Q: What does r2SCAN give for TiNb3Mo4 [Pmmm, orthorhombic]?
A: The partial DOS of Ti 3d states at EF per eV and Ti atom is 1.11, the partial DOS of Nb 4d states at EF per eV and Nb atom is 0.46 and the partial DOS of Mo 4d states at EF per eV and Mo atom is 0.88.

Task: estimate the r2SCAN result for Sc2FeCu [P4/mmm, tetragonal].
Answer: partial DOS of Sc 3d states at EF per eV and Sc atom 0.73, partial DOS of Fe 3d states at EF per eV and Fe atom 1.39 and partial DOS of Cu 3d states at EF per eV and Cu atom 0.10